DFT results

According to r2SCAN meta-GGA, MoTiN₂ in P6̄ (+0.8% biaxial strain in the (0001) plane) has a density of electronic states g(E) within roughly 0.4 eV on either side of the Fermi level of 0.284 states/eV per atom, an energy relative to the unstrained structure of 2.423 meV/atom and an average in-plane normal stress (+ tensile, − compressive) of 4.923 GPa.